Computed values

RPBE gives diffusion of F along the (11-24)[1-100] symmetric tilt GB in hcp Ru (remark: the same calculation in r2SCAN missed its lab check) a F interstitial migration barrier along [1-100] of 1.13 eV and a F interstitial migration barrier along [22-4-3] of 1.07 eV.